According to WC, the (100) LaAuZn2Si surface [Imm2, no. 44] (12.7-Å-thick slab) has a density of states within about 0.2 eV of the Fermi level of 0.489 states/eV per atom. At the BLYP level, the (100) LaAu2GaSi surface [P4/nmm, no. 129] (4.3-Å-thick slab) shows a density of states within about 0.2 eV of the Fermi level of 0.781 states/eV per atom. According to hybrid DFT (HSE06), Ca6Mg2O [Fm-3m, no. 225] has a density of states within about 0.2 eV of the Fermi level of 0.545 states/eV per atom. According to DFT (PBEsol), the (100) surface of LaRuGe [P4/nmm] (8.6 Å film) has a density of states within about 0.2 eV of the Fermi level of 0.715 states/eV per atom. According to BEEF-vdW, the (100) surface of Sc2ZrIn [I4/mmm] (10.9 Å film) has a density of states within about 0.2 eV of the Fermi level of 1.691 states/eV per atom. According to mTASK, SmCu2Sn2 [P4/nmm] has a density of states within about 0.2 eV of the Fermi level of 1.266 states/eV per atom, a spin polarisation near the Fermi level of 67.06 % and a largest spin moment on one atom of 5.505 μB. At the hybrid DFT (HSE06) level, the (001) cobalt diselenide surface [C2/m, no. 12] (8.0-Å-thick slab) shows a density of states within about 0.2 eV of the Fermi level of 0.277 states/eV per atom. According to SOGGA, Ti4GaC2S [P-6m2] has a density of states within about 0.2 eV of the Fermi level of 0.287 states/eV per atom. According to hybrid DFT (HSE06), the (110) Hf3TaNi2 surface [Fmm2, no. 42] (4.4-Å-thick slab) has a density of states within about 0.2 eV of the Fermi level of 0.953 states/eV per atom. At the DFT (r2SCAN) level, Sn3Ge4C [P3m1, no. 156] shows a density of states within about 0.2 eV of the Fermi level of 0.116 states/eV per atom. At the r2SCAN+SOC level, Ir2AuSi2 [I4/mmm] shows a density of states within about 0.2 eV of the Fermi level of 0.178 states/eV per atom. According to DFT (r2SCAN), a (010)-cut slab of Ta3Mo2Rh (t_film ≈ 13 Å, surface ∥ parent {110}_cubic, outermost Mo → Mn) has a density of states within about 0.2 eV of the Fermi level of 0.723 states/eV per atom.